Computed values

Calculations on holes in Ba(NH3)(BH4)2 (Pnma) with r²SCAN + SOC (remark: The holes are so heavy that they may hop rather than move in bands, which the calculation assumes) yield a Seebeck coefficient at 900 K (doping 1e+18 per cm³) of 810 μV/K, a Seebeck coefficient at 900 K (doping 1e+19 per cm³) of 612 μV/K, a Seebeck coefficient at 900 K (doping 1e+20 per cm³) of 413 μV/K and a Seebeck coefficient at 900 K (doping 1e+21 per cm³) of 210 μV/K.

Calculations on holes in the valence band of hexagonal CaAgAs (P-62m, hexagonal) with HSE06 + SOC yield a Seebeck coefficient at 900 K (doping 1e+18 per cm³) of 25 μV/K, a Seebeck coefficient at 900 K (doping 1e+19 per cm³) of 86 μV/K and a Seebeck coefficient at 900 K (doping 1e+20 per cm³) of 88 μV/K.

With r²SCAN + SOC, we obtain for electrons in dolomite CaMg(CO3)2 (R-3) a Seebeck coefficient at 900 K (doping 1e+18 per cm³) of -762 μV/K, a Seebeck coefficient at 900 K (doping 1e+19 per cm³) of -563 μV/K, a Seebeck coefficient at 900 K (doping 1e+20 per cm³) of -367 μV/K and a Seebeck coefficient at 900 K (doping 1e+21 per cm³) of -183 μV/K.

Calculations on conduction electrons in tetragonal ErBi2O4Cl (P4/mmm, tetragonal) with r²SCAN + SOC yield a Seebeck coefficient at 900 K (doping 1e+18 per cm³) of -492 μV/K, a Seebeck coefficient at 900 K (doping 1e+19 per cm³) of -297 μV/K and a Seebeck coefficient at 900 K (doping 1e+20 per cm³) of -126 μV/K.

Calculations on conduction electrons in orthorhombic BaBiO2I (Cmcm, orthorhombic) with HSE06 + SOC yield a Seebeck coefficient at 900 K (doping 1e+18 per cm³) of -708 μV/K, a Seebeck coefficient at 900 K (doping 1e+19 per cm³) of -510 μV/K, a Seebeck coefficient at 900 K (doping 1e+20 per cm³) of -312 μV/K and a Seebeck coefficient at 900 K (doping 1e+21 per cm³) of -123 μV/K.

Calculations on holes in the valence band of rhombohedral SrAg4Sb2 (R-3m, rhombohedral) with HSE06 + SOC yield a Seebeck coefficient at 900 K (doping 1e+18 per cm³) of -34 μV/K, a Seebeck coefficient at 900 K (doping 1e+19 per cm³) of -34 μV/K, a Seebeck coefficient at 900 K (doping 1e+20 per cm³) of -31 μV/K and a Seebeck coefficient at 900 K (doping 1e+21 per cm³) of 20 μV/K.

Calculations on holes in the valence band of tetragonal InAlP2 (P-4m2, tetragonal) with HSE06 + SOC yield a Seebeck coefficient at 900 K (doping 1e+18 per cm³) of 674 μV/K, a Seebeck coefficient at 900 K (doping 1e+19 per cm³) of 477 μV/K, a Seebeck coefficient at 900 K (doping 1e+20 per cm³) of 287 μV/K and a Seebeck coefficient at 900 K (doping 1e+21 per cm³) of 135 μV/K.

Calculations on conduction electrons in tetragonal PtSnO4 (I41md, tetragonal) with HSE06 + SOC yield a Seebeck coefficient at 900 K (doping 1e+18 per cm³) of -691 μV/K, a Seebeck coefficient at 900 K (doping 1e+19 per cm³) of -494 μV/K, a Seebeck coefficient at 900 K (doping 1e+20 per cm³) of -303 μV/K and a Seebeck coefficient at 900 K (doping 1e+21 per cm³) of -151 μV/K.

With HSE06 + SOC, we obtain for conduction electrons in orthorhombic RbLi2(NH2)3 (Cmcm, orthorhombic) a Seebeck coefficient at 900 K (doping 1e+18 per cm³) of -546 μV/K, a Seebeck coefficient at 900 K (doping 1e+19 per cm³) of -349 μV/K and a Seebeck coefficient at 900 K (doping 1e+20 per cm³) of -166 μV/K.

Calculations on electrons in CsSH (I4/m) with HSE06 + SOC yield a Seebeck coefficient at 900 K (doping 1e+18 per cm³) of -617 μV/K, a Seebeck coefficient at 900 K (doping 1e+19 per cm³) of -420 μV/K, a Seebeck coefficient at 900 K (doping 1e+20 per cm³) of -234 μV/K and a Seebeck coefficient at 900 K (doping 1e+21 per cm³) of -97 μV/K.

With r²SCAN + SOC, we obtain for electrons in Hf3N4 (C2/m) a Seebeck coefficient at 900 K (doping 1e+18 per cm³) of -630 μV/K, a Seebeck coefficient at 900 K (doping 1e+19 per cm³) of -437 μV/K, a Seebeck coefficient at 900 K (doping 1e+20 per cm³) of -242 μV/K and a Seebeck coefficient at 900 K (doping 1e+21 per cm³) of -81 μV/K.

Calculations on electrons in BaSn2IF5 (Pmma) with r²SCAN + SOC yield a Seebeck coefficient at 900 K (doping 1e+18 per cm³) of -641 μV/K, a Seebeck coefficient at 900 K (doping 1e+19 per cm³) of -445 μV/K, a Seebeck coefficient at 900 K (doping 1e+20 per cm³) of -266 μV/K and a Seebeck coefficient at 900 K (doping 1e+21 per cm³) of -136 μV/K.

With HSE06 + SOC, we obtain for conduction electrons in trigonal LaYCu2O4 (P-3m1, trigonal) a Seebeck coefficient at 900 K (doping 1e+18 per cm³) of -726 μV/K, a Seebeck coefficient at 900 K (doping 1e+19 per cm³) of -528 μV/K, a Seebeck coefficient at 900 K (doping 1e+20 per cm³) of -331 μV/K and a Seebeck coefficient at 900 K (doping 1e+21 per cm³) of -144 μV/K.

With r²SCAN + SOC, we obtain for electrons in Sn4Te3Se (Cmmm) (remark: The undoped crystal's own electrons and holes change the coefficient by 10 μV/K or more up to 10¹⁹ per cm³ at 300 K, up to 10²⁰ at 600 K and up to 10²⁰ at 900 K, and the second set's often at heavier doping and lower temperature too. Those values, of which some even have their sign reversed, hang on the overlap, and on giving electrons and holes the same relaxation time. r2SCAN can close a real gap. HSE06 gives these bands no gap) a Seebeck coefficient at 900 K (doping 1e+18 per cm³) of 52 μV/K, a Seebeck coefficient at 900 K (doping 1e+19 per cm³) of 27 μV/K, a Seebeck coefficient at 900 K (doping 1e+20 per cm³) of -127 μV/K and a Seebeck coefficient at 900 K (doping 1e+21 per cm³) of -132 μV/K.

With r²SCAN + SOC, we obtain for holes in the valence band of rhombohedral BaZn3V2O8(OH)2 (R-3m, rhombohedral) a Seebeck coefficient at 900 K (doping 1e+18 per cm³) of 804 μV/K, a Seebeck coefficient at 900 K (doping 1e+19 per cm³) of 605 μV/K, a Seebeck coefficient at 900 K (doping 1e+20 per cm³) of 407 μV/K and a Seebeck coefficient at 900 K (doping 1e+21 per cm³) of 210 μV/K.

Calculations on conduction electrons in monoclinic Sr2ScNbO6 (C2/m, monoclinic) with r²SCAN + SOC yield a Seebeck coefficient at 900 K (doping 1e+18 per cm³) of -764 μV/K, a Seebeck coefficient at 900 K (doping 1e+19 per cm³) of -566 μV/K, a Seebeck coefficient at 900 K (doping 1e+20 per cm³) of -369 μV/K and a Seebeck coefficient at 900 K (doping 1e+21 per cm³) of -184 μV/K.

Calculations on holes in Ba2CaGa2As4 (C2/m) with r²SCAN + SOC (remark: The undoped crystal's own electrons and holes change the coefficient by 10 μV/K or more up to 10¹⁸ per cm³ at 300 K, up to 10²⁰ at 600 K and up to 10²⁰ at 900 K, and the second set's often at heavier doping and lower temperature too. Those values, of which some even have their sign reversed, hang on the gap, and on giving electrons and holes the same relaxation time. r2SCAN usually makes a gap too narrow. HSE06 gives these bands a gap of 0.52 eV) yield a Seebeck coefficient at 900 K (doping 1e+18 per cm³) of -84 μV/K, a Seebeck coefficient at 900 K (doping 1e+19 per cm³) of -60 μV/K, a Seebeck coefficient at 900 K (doping 1e+20 per cm³) of 144 μV/K and a Seebeck coefficient at 900 K (doping 1e+21 per cm³) of 123 μV/K.

Calculations on conduction electrons in α-BaZrF6 with HSE06 + SOC (remark: The electrons are so heavy that they may hop rather than move in bands, which the calculation assumes) yield a Seebeck coefficient at 900 K (doping 1e+18 per cm³) of -820 μV/K, a Seebeck coefficient at 900 K (doping 1e+19 per cm³) of -622 μV/K, a Seebeck coefficient at 900 K (doping 1e+20 per cm³) of -424 μV/K and a Seebeck coefficient at 900 K (doping 1e+21 per cm³) of -226 μV/K.

With r²SCAN + SOC, we obtain for conduction electrons in rhombohedral K2LiAlH6 (R-3m, rhombohedral) a Seebeck coefficient at 900 K (doping 1e+18 per cm³) of -537 μV/K, a Seebeck coefficient at 900 K (doping 1e+19 per cm³) of -340 μV/K and a Seebeck coefficient at 900 K (doping 1e+20 per cm³) of -158 μV/K.

Calculations on conduction electrons in orthorhombic Au2SnS3 (Cmc21, orthorhombic) with HSE06 + SOC yield a Seebeck coefficient at 900 K (doping 1e+18 per cm³) of -677 μV/K, a Seebeck coefficient at 900 K (doping 1e+19 per cm³) of -479 μV/K, a Seebeck coefficient at 900 K (doping 1e+20 per cm³) of -284 μV/K and a Seebeck coefficient at 900 K (doping 1e+21 per cm³) of -106 μV/K.

Calculations on holes in the valence band of tetragonal SrInAlTe4 (P4/nbm, tetragonal) with r²SCAN + SOC (remark: The undoped crystal's own electrons and holes change the coefficient by 10 μV/K or more up to 10¹⁸ per cm³ at 900 K, and the second set's often at heavier doping and lower temperature too. Those values hang on the gap, and on giving electrons and holes the same relaxation time. r2SCAN usually makes a gap too narrow. HSE06 gives these bands a gap of 1.27 eV) yield a Seebeck coefficient at 900 K (doping 1e+18 per cm³) of 539 μV/K, a Seebeck coefficient at 900 K (doping 1e+19 per cm³) of 496 μV/K, a Seebeck coefficient at 900 K (doping 1e+20 per cm³) of 301 μV/K and a Seebeck coefficient at 900 K (doping 1e+21 per cm³) of 114 μV/K.

Calculations on electrons in Ca6AlN5 (P63/mcm) with HSE06 + SOC yield a Seebeck coefficient at 900 K (doping 1e+18 per cm³) of -519 μV/K, a Seebeck coefficient at 900 K (doping 1e+19 per cm³) of -323 μV/K and a Seebeck coefficient at 900 K (doping 1e+20 per cm³) of -147 μV/K.

Calculations on conduction electrons in orthorhombic PbZrF6 (Cmme, orthorhombic) with r²SCAN + SOC yield a Seebeck coefficient at 900 K (doping 1e+18 per cm³) of -791 μV/K, a Seebeck coefficient at 900 K (doping 1e+19 per cm³) of -592 μV/K, a Seebeck coefficient at 900 K (doping 1e+20 per cm³) of -394 μV/K and a Seebeck coefficient at 900 K (doping 1e+21 per cm³) of -192 μV/K.

With r²SCAN + SOC, we obtain for electrons in rutile ZnF2 (P42/mnm) a Seebeck coefficient at 900 K (doping 1e+18 per cm³) of -534 μV/K, a Seebeck coefficient at 900 K (doping 1e+19 per cm³) of -337 μV/K and a Seebeck coefficient at 900 K (doping 1e+20 per cm³) of -155 μV/K.

With r²SCAN + SOC, we obtain for conduction electrons in rhombohedral HgGa4As4Se (R3m, rhombohedral) (remark: The undoped crystal's own electrons and holes change the coefficient by 10 μV/K or more up to 10¹⁸ per cm³ at 900 K, and the second set's often at heavier doping and lower temperature too. Those values hang on the gap, and on giving electrons and holes the same relaxation time. r2SCAN usually makes a gap too narrow. HSE06 gives these bands a gap of 0.90 eV) a Seebeck coefficient at 900 K (doping 1e+18 per cm³) of -243 μV/K and a Seebeck coefficient at 900 K (doping 1e+19 per cm³) of -125 μV/K.

With HSE06, we obtain for conduction electrons in monoclinic LaNb7O12 (P21/c, monoclinic) a Seebeck coefficient at 900 K (doping 1e+18 per cm³) of -605 μV/K, a Seebeck coefficient at 900 K (doping 1e+19 per cm³) of -512 μV/K, a Seebeck coefficient at 900 K (doping 1e+20 per cm³) of -316 μV/K and a Seebeck coefficient at 900 K (doping 1e+21 per cm³) of -122 μV/K.

Calculations on holes in the valence band of tetragonal PrSF (P4/nmm, tetragonal) with r²SCAN + SOC yield a Seebeck coefficient at 900 K (doping 1e+18 per cm³) of 738 μV/K, a Seebeck coefficient at 900 K (doping 1e+19 per cm³) of 541 μV/K, a Seebeck coefficient at 900 K (doping 1e+20 per cm³) of 347 μV/K and a Seebeck coefficient at 900 K (doping 1e+21 per cm³) of 176 μV/K.

Calculations on conduction electrons in rhombohedral InGaO3 (R-3, rhombohedral) with HSE06 + SOC yield a Seebeck coefficient at 900 K (doping 1e+18 per cm³) of -448 μV/K, a Seebeck coefficient at 900 K (doping 1e+19 per cm³) of -255 μV/K and a Seebeck coefficient at 900 K (doping 1e+20 per cm³) of -95 μV/K.

Calculations on conduction electrons in trigonal Ba2NiPtO6 (P-3m1, trigonal) with HSE06 + SOC yield a Seebeck coefficient at 900 K (doping 1e+18 per cm³) of -788 μV/K, a Seebeck coefficient at 900 K (doping 1e+19 per cm³) of -589 μV/K, a Seebeck coefficient at 900 K (doping 1e+20 per cm³) of -391 μV/K and a Seebeck coefficient at 900 K (doping 1e+21 per cm³) of -196 μV/K.

With HSE06 + SOC, we obtain for holes in the valence band of orthorhombic Ca2InN (Cmcm, orthorhombic) a Seebeck coefficient at 900 K (doping 1e+18 per cm³) of 17 μV/K, a Seebeck coefficient at 900 K (doping 1e+19 per cm³) of 17 μV/K, a Seebeck coefficient at 900 K (doping 1e+20 per cm³) of 18 μV/K and a Seebeck coefficient at 900 K (doping 1e+21 per cm³) of 19 μV/K.

Calculations on holes in Au2SeS (Cm) with HSE06 + SOC yield a Seebeck coefficient at 900 K (doping 1e+18 per cm³) of -77 μV/K, a Seebeck coefficient at 900 K (doping 1e+19 per cm³) of 315 μV/K, a Seebeck coefficient at 900 K (doping 1e+20 per cm³) of 267 μV/K and a Seebeck coefficient at 900 K (doping 1e+21 per cm³) of 108 μV/K.

Calculations on holes in AgIrS2 (P21/m) with r²SCAN + SOC (remark: The undoped crystal's own electrons and holes change the coefficient by 10 μV/K or more up to 10¹⁸ per cm³ at 900 K, and the second set's often at heavier doping and lower temperature too. Those values hang on the gap, and on giving electrons and holes the same relaxation time. r2SCAN usually makes a gap too narrow. HSE06 gives these bands a gap of 1.82 eV) yield a Seebeck coefficient at 900 K (doping 1e+18 per cm³) of 342 μV/K, a Seebeck coefficient at 900 K (doping 1e+19 per cm³) of 557 μV/K, a Seebeck coefficient at 900 K (doping 1e+20 per cm³) of 367 μV/K and a Seebeck coefficient at 900 K (doping 1e+21 per cm³) of 180 μV/K.